- monoclinic HfO2, F(O)–Lu(Hf) pair, charge +1, spin 1/2, on the O site with 3 Hf at a mean 2.08 Å, about C1 symmetry, nucleus: Hf with 7 O at 2.06 to 2.18 Å, 2.13 Å from the atom with the most spin: DD-PBE0 on HSE06 geometries net unpaired spin inside the atomic Voronoi polyhedron -0.018 electrons
- 4H-SiC, Pt(Si) center, 4H polytype, charge +1, spin 1/2, on the hexagonal site of Si, about Cs symmetry, nucleus: C with 4 Si at 1.87 to 1.89 Å, 4.77 Å from the atom with the most spin, mean of 2 alike: r2SCAN on HSE06 geometries net unpaired spin inside the atomic Voronoi polyhedron 0.020 electrons